DFT results

Compound & Space group & Method & Result \\
\hline
FrHg$_{3}$F$_{7}$ & No. 12 & r²SCAN & EFG V$_{zz}$ (Fr) -29.2 ×10²¹ V/m²; Fr-site field-gradient asymmetry parameter 0.75 \\
K$_{4}$HgP$_{2}$ & No. 166 & HSE06 & calculated minimum direct band gap 1.77 eV; calculated band gap including spin-orbit coupling 1.70 eV; calculated minimum direct band gap with spin-orbit coupling 1.75 eV \\